{"compound": "bare W(110)", "system": "SiH2I2 adsorbed on a full inhibitor layer of (dimethylamino)trimethylsilane (bound by SiMe3(NMe2) → SiC5H14N* + ½ H2; 2.0 per nm²), less one molecule per cell,, 1.48 nm² cell", "method": "transition-state theory on optB88-vdW//r2SCAN+rVV10", "remark": "not checked against measurements; with estimated vibrations", "Arrhenius activation energy of molecular desorption at 400 °C [eV]": 3.06, "common logarithm of k_des in s⁻¹ for the molecularly adsorbed species leaving intact at 250 °C": -12.2, "common logarithm of k_des in s⁻¹ for the molecularly adsorbed species leaving intact at 400 °C": -5.6, "common logarithm of k_des in s⁻¹ for the molecularly adsorbed species leaving intact at 550 °C": -1.5}
{"compound": "tetragonal perovskite barium titanium oxide", "system": "Al-for-Ba substitution, atoms exchanged with reservoirs of the pure elements", "method": "r2SCAN with HSE06 band edges", "remark": "the perfect host is probably unstable at 0 K; not checked against measurements", "energy of defect formation with the Fermi level at the gap centre [eV]": 1.51, "defect charge state q (E_F at midgap) [e]": 1}
{"compound": "reaction Ni(EtCp)2* → Ni(EtCp)* + (EtCp)* on Ni/Si-terminated NiSi(111)", "method": "RPBE//rev-vdW-DF2", "remark": "this method puts whole depositions too far uphill", "ΔE of reaction with adsorbates at infinite separation [eV]": -2.06}
{"compound": "SiO2/Si0.75Ge0.25(110) system with the in-plane lattice parameter fixed to that of Si", "system": "interstitial H (charge -1; at the interface; nearest its centre are H at 0.0 Å, Si at 1.5 Å and O at 2.7 Å) in a stack", "method": "PBEsol on HSE06 geometries", "remark": "atoms' shifts narrowly missed their lab check; one small model of the interface", "initial-state Si 2p core-electron binding energy shift (ΔCEBE) induced by the defect on one atom lying 3.7 Å from its centre, the lower in value of 2 classes at that radius [eV]": -0.26, "initial-state contribution to the defect-induced Si 2p binding-energy shift ΔE_B of an individual atom 3.7 Å from the defect center (algebraically higher of 2 distinct shifts at that distance) [eV]": -0.11, "defect-induced Si 2p BE shift in the initial-state approximation (one atom, 3.9 Å from the defect center) [eV]": -0.14}
{"compound": "peroxide state of self-trapped holes (charge +2) in amorphous In-Zn oxide with cation ratio In:Zn = 1:5", "system": "residing within a few Å of oxygen at the upper edge of the valence band, initially 1.88, 2.01, 2.06 and 2.09 Å from its bonded zinc atoms", "method": "HISS", "remark": "a learned potential made the glass; not checked against measurements, and a related check on crystals missed; one site in one model", "(+2/0) charge transition level below the CBM [eV]": 1.60, "(+2/0) charge transition level above the VBM [eV]": 1.26}
{"compound": "aqueous complexation of [Ru(H2O)6]³⁺ with the dianion C4H4O5²⁻ yielding [Ru(C4H4O5)(H2O)4]⁺ plus 2 H2O", "system": "ligand, in any protonation state: L-malate", "method": "LC-ωPBE-D3(BJ)/SMD//B3LYP-D4 with no outer waters", "remark": "the same calculation in ωB97M-V/SMD missed its lab check; the method's mean absolute error on like measurements is 8.8 log units", "log10 K_assoc at T = 25 °C": 28.2}
{"compound": "amorphous Si2N2O", "system": "reaction Si-N + H2O → Si-OH + H-N of one molecule with one Si-N bond, mean over 3 typical bonds", "method": "rev-vdW-DF2 on r2SCAN+rVV10 geometries", "remark": "barely checked against measurements; a learned potential made the glass; probably about 0.2 eV too low, to judge by coupled cluster on molecules; at some sites the attacked bond doesn't fully break", "transition-state energy relative to the gas-phase molecule and pristine glass [eV]": 2.40}
{"compound": "β-gallia", "system": "N interstitial defect, charge 0, at a 3-fold site of O, C1 symmetry, atom: the defect's N, with 1 O and 2 Ga as neighbours", "method": "r2SCAN meta-GGA", "largest principal self-force constant with all other atoms frozen [eV/Å²]": 45.5, "on-site IFC (intermediate axis, other atoms fixed) [eV/Å²]": 29.8, "self-force constant along the softest principal axis with the rest of the lattice frozen [eV/Å²]": 4.90}
{"compound": "bare a-InGaZnO4", "system": "surface Zn atom (bonded to 3 O, and to C of the adsorbate; 1.7 Å below the adsorbate-free surface's top heavy atom) beside reacted AlMe3 (split into C2H6Al (on O and Zn) and CH3 (on In)), at a coverage of 0.86/nm²", "method": "HSE06 ΔSCF on r2SCAN+rVV10 geometries", "remark": "its lab check passed, but had no case like this; one small patch, and a learned potential made the glass; its calibration, in a metal, may not carry over; other products may be lower", "Zn 2p3/2 core-electron binding energy (CEBE) from the adsorbate-free substrate's vacuum level on a scale anchored to one measured line [eV]": 1028.16}
{"compound": "amorphous In-Zn oxide (In:Zn = 1:2)", "system": "In atom (neighbours O at 2.07, 2.12, 2.14, 2.19 and 2.24 Å; nearest metal Zn at 3.04 Å; 3.31 Å from the defect) at interstitial H (charge 0; as H on metal; nearest metals Zn at 1.7 Å, Zn at 1.8 Å, Zn at 2.5 Å, Zn at 3.1 Å and In at 3.3 Å)", "method": "HSE06 on r2SCAN geometries", "remark": "a learned potential made the glass; the structure isn't a minimum in HSE06; this method's Ga and In couplings were 30 to 70% too small in two measured radicals; the isotropic part lacks core polarization; this form is never the stable one in HSE06", "isotropic hyperfine interaction with the indium-115 nucleus [MHz]": -70.4, "A_min(¹¹⁵In) (hyperfine principal value of smallest magnitude) [MHz]": -69.2, "principal hyperfine parameter A_ii of ¹¹⁵In (second largest in magnitude) [MHz]": -69.8, "¹¹⁵In hyperfine coupling tensor principal component (largest in magnitude) [MHz]": -72.3}
{"compound": "self-trapped hole center in the peroxide configuration (q = +2) in amorphous In-Ga-Zn oxide (2:3:1 cation ratio)", "system": "Fermi level at the conduction band minimum, against the perfect film", "method": "r2SCAN meta-GGA", "remark": "a learned potential made the glass; not checked against measurements, and a related check on crystals missed", "standard deviation over sites at the top of the valence band of the formation energy (charge +2) [eV]": 0.42}
{"compound": "c-indium sesquioxide", "system": "N interstitial defect, charge +1, C1 symmetry, local vibrational mode: the only one, mainly a stretch of O-N", "method": "r2SCAN meta-GGA", "remark": "its lab check passed, but had no case like this", "harmonic vibrational frequency [1/cm]": 1458, "harmonic LVM frequency (defect nitrogen as ¹⁵N instead of ¹⁴N) [1/cm]": 1432, "ω_harm (¹⁶O→¹⁸O, one O at 1.25 Å from defect N) [1/cm]": 1420}